First-principles data

SrCu2Ag3 in R3m by r2SCAN+SOC (remark: doubtful: the cell and its end members may not have kept one structure) → enthalpy of mixing ΔH_mix from the F-43m end members SrAg5 and SrCu5 90.83 meV atom⁻¹